DFT results

diamond cubic Si, interstitial Ti atom (Ti(i)), charge +1, spin 3/2, about Td symmetry, nucleus: Si with 4 Si at 2.35 to 2.42 Å and 1 Ti at 2.77 Å, 2.77 Å from the atom with the most spin, mean of 6 alike
functional: PBEsol on HSE06 geometries
integrated spin magnetization in the atom's Voronoi volume: 0.106 electrons

beta-Si3N4 (space group #176), interstitial Ti atom (Ti(i)), charge +1, spin 3/2, about S6 symmetry, nucleus: Si with 4 N at 1.72 to 1.76 Å, 3.47 Å from the atom with the most spin, mean of 6 alike
functional: HSE
integrated spin magnetization in the atom's Voronoi volume: 0.008 electrons
s-projected spin magnetization within the atom's PAW sphere: 0.002 electrons
PAW-sphere p spin population of the atom: 0.002 electrons
Nd↑ − Nd↓ in the atom's PAW sphere: 0.001 electrons

alpha-quartz SiO2 (space group P3221), C on Si's site next to interstitial O, charge +1, spin 1/2, about C1 symmetry, nucleus: Si with 4 O at 1.60 to 1.61 Å, 3.51 Å from the atom with the most spin
functional: PBEsol on HSE06 geometries
integrated spin magnetization in the atom's Voronoi volume: 0.000 electrons

monoclinic HfO2 (space group #14), interstitial W atom (W(i)), charge +1, spin 1/2, about C1 symmetry, nucleus: W with 6 O at 2.09 to 2.21 Å and 4 Hf at 2.59 to 2.84 Å, part of the defect and with the most spin
functional: PBEsol on HSE06 geometries
integrated spin magnetization in the atom's Voronoi volume: 0.634 electrons